DFT results

Crystal	Symmetry	Theory	Result	expt.
K2MgFeCl6	C2/m	r2SCAN+U	minimum iron–chlorine bond distance d_min 2.43 angstrom; minimum magnesium–chlorine bond distance d_min 2.48 angstrom; minimum potassium–chlorine bond distance d_min 3.18 angstrom	-
AgNbO3	Cmcm, No. 63	r2SCAN + SOC	r²SCAN energy gap with spin-orbit interaction 1.35 eV	AgNbO3 (phase not stated): band gap = 2.7 eV
FeSnWO6	C2/c, No. 15	r2SCAN+U	CBM effective mass 1.60 mₑ	-
Ba6Bi3O2	I4/mmm	r2SCAN+rVV10	G 13.8 GPa; Young's modulus 36.6 GPa; lateral contraction ratio ν 0.32; ρ_calc 6.17 g/cm^3; bulk modulus under hydrostatic loading 34.5 GPa; elastic anisotropy (universal index) 1.2	-
Sr2SiO4	P2_1/m, No. 11	DFT-r2SCAN	principal EFG component Vzz at the Si site -0.53 ×10²¹ V/m²; Si quadrupolar asymmetry parameter ηQ 0.89	-
BaCaZnSn	F-43m, No. 216	DFT-r2SCAN	K/G 1.51; speed of sound (longitudinal) 3.55 km s⁻¹; vt 2.11 km s⁻¹; Debye-averaged speed of sound 2.33 km s⁻¹; Debye temperature TD 219 K; minimum lattice thermal conductivity 0.43 W m⁻¹ K⁻¹	-
CaLaPt2P2	P-3m1, No. 164	DFT-r2SCAN	C_abs/V of a small sphere in water (400–700 nm) 19 μm²/μm³; C_abs/V of a small sphere in water (700–1350 nm) 6.6 μm²/μm³	-
Rb2MgSn	Cmcm, No. 63	r2SCAN shifted to the HSE06 gap	static index of refraction (electronic only) 3.26; electronic dielectric constant 10.6; real refractive index (589 nm) 3.26; long-wavelength birefringence 0.615; Δn(589 nm) 1.685; direct optical absorption onset E_onset at 1 μm⁻¹ 0.85 eV	-